Crystal	System	Theory	e²qQ/h for ¹¹B [MHz]	Asymmetry parameter η	Atomic spin population (Voronoi partitioning) [electrons]	Ns↑ − Ns↓ in the atom's PAW sphere [electrons]	p-projected spin magnetization within the atom's PAW sphere [electrons]
h-BN	O_{N}–Mg_{B} pair, at the measured lattice, charge +1, spin 1/2, about Cs symmetry, nucleus: B with 3 N at 1.42 to 1.45 Å, 1.42 Å from the atom with the most spin, mean of 2 alike	HSE	3.77	0.08	0.000	-0.002	-0.004